Computed values

PET-OMat-S (machine-learned potential) run on Ir₃Co (space group Imm2), manganese substitutional on cobalt, 1 of 9 replaced finished: substitutional energy = -0.7 eV